Simulation summary

| compound | system | method | remark | result |
|---|---|---|---|---|
| substitutional Si at a site 4.4 Å below the Ir(111) surface | - | r2SCAN+rVV10 on rescaled rev-vdW-DF2 geometries | the same calculation in rev-vdW-DF2 missed its lab check on pure metals | E_f(Si_Ir) with respect to solid Si and Ir -0.30 eV |
| Ta in place of one Co atom 0.1 Å below the Co/Si-terminated CoSi(100) surface | - | BEEF-vdW on rescaled rev-vdW-DF2 geometries | the same calculation in rev-vdW-DF2 missed its lab check on pure metals; the clean slab may be magnetic | substitution energy ΔE_sub (Ta source: solid Ta, Co sink: bulk ferromagnetic Co) 1.57 eV |
| Cl in place of one Si atom 4.6 Å below the Si-terminated NiSi2(111) surface | - | RPBE on rescaled rev-vdW-DF2 geometries | the same calculation in rev-vdW-DF2 missed its lab check on pure metals | E_sub (Cl from HCl(g) − ½H2(g), Si to Si(s)) 3.46 eV |
| I in place of one Al atom 1.1 Å below the Al-terminated Al3Ta(110) surface | I relaxes off the site | RPBE on rescaled rev-vdW-DF2 geometries | the same calculation in rev-vdW-DF2 missed its lab check on pure metals; metastable, as the impurity lies lower away from the site | E_sub (I from HI(g) − ½H2(g), Al to Al(s)) 2.20 eV; energy of segregation from the corresponding site 4.0 Å deep to this site (negative if favorable) -2.84 eV |